Computed values

At the DFT-r2SCAN level, NaTl2AsF6 in Fm-3m shows an E above hull of 53 meV per atom, a cohesive energy (E_coh) of 3.55 eV atom⁻¹, a density ρ of 6.41 g/cm³ and a DFT+SOC formation energy of -2.175 eV atom⁻¹. At the r2SCAN+rVV10 level, C15H14N2O3 in C2/c shows a C 2p PDOS per atom integrated over occupied states of 2.7, a normalized first moment of the occupied C 2p projected density of states about the VBM of -4.68 eV, a H 1s PDOS per atom integrated over occupied states of 0.7, a normalized first moment of the occupied H 1s projected density of states about the VBM of -5.00 eV, an O 2p PDOS per atom integrated over occupied states of 4.6 and a normalized first moment of the occupied O 2p projected density of states about the VBM of -3.57 eV. At the DFT-r2SCAN level, BaSrAgGe3 in Fmmm shows a second-order elastic constant C11 of 124 GPa, a second-order elastic constant C12 of 21.3 GPa, a second-order elastic constant C13 of 36.2 GPa, a second-order elastic constant C22 of 81.5 GPa, a second-order elastic constant C23 of 17.9 GPa and a second-order elastic constant C33 of 126 GPa. At the r2SCAN+rVV10 level, Y8Bi3Te4Se in R-3m shows a resistivity–mean free path product along the worst axis of 28.9 ×10⁻¹⁶ Ω m². At the DFT-r2SCAN level, Sr3Ir2C in C2/c shows a real part of the dielectric constant at a wavelength of 633 nm of 1.2 and an ε_2 at 633 nm of 7.6. At the r2SCAN+U level, RaCuO2 in Cmcm shows a Cu–O nearest-neighbor distance of 1.88 Å and a Ra–O nearest-neighbor distance of 2.76 Å. According to DFT-r2SCAN, Mg3Au4Ga2 in C2/m has a real part of the dielectric constant at a wavelength of 633 nm of -17 and an ε_2 at 633 nm of 20. At the DFT-r2SCAN level, Ir2AuGa2 in P4/mbm shows a heat of formation of -0.3 eV atom⁻¹. According to DFT-r2SCAN, Mg4IrZn2 in R-3m has an ω_p of 5.01 eV, a root-mean-square Fermi velocity of 8.52 ×10⁵ m/s, an electrical resistivity times electron MFP of 17.1 ×10⁻¹⁶ Ω m², a smallest principal plasma frequency of 3.61 eV, a plasma frequency along the direction where it is highest of 5.59 eV and a product of resistivity and electron mean free path along the most favourable axis of 13.8 ×10⁻¹⁶ Ω m². According to DFT-r2SCAN, ZrFeIn5 in P4/mmm has a d ln μ/d ln V of the magnetic moment μ of 1.10 and a bulk modulus of 79.4 GPa. At the DFT-r2SCAN level, La3NiIr in C2/m shows a g(E_F) of 0.73 per eV per atom. According to DFT-HSE06, Tl2AgNp3O12 in R-3m has a theoretical band gap of 2.3 eV. At the DFT-r2SCAN level, La4ON3 in Cmmm shows a modulus of rigidity (G) of 70.5 GPa, a Young's modulus of 180 GPa, a Poisson's ratio of 0.27, a density ρ of 7.00 g/cm³, a bulk modulus of 133 GPa and a universal anisotropy factor A_U of 0.02. According to r2SCAN+U, Ba4La2Cu2O9 in P-4n2 has a Ba-site V_zz of -13.4 ×10²¹ V/m², a Ba quadrupolar asymmetry parameter η_Q of 0.72, a Ba quadrupolar coupling constant C_Q (absolute value) of 76.4 MHz, a max. NQR freq. (Ba) of 41.3 MHz, a La-site V_zz of -6.63 ×10²¹ V/m² and a La quadrupolar asymmetry parameter η_Q of 0.11. At the DFT-r2SCAN level, AgCrSe2 (silver chromium diselenide) in P63/mmc shows an average chromium spin moment with its induced spin polarisation included of 3 μB. According to DFT-r2SCAN, CeYPdSe3 in Cmcm has a heat of formation of -1.8 eV atom⁻¹.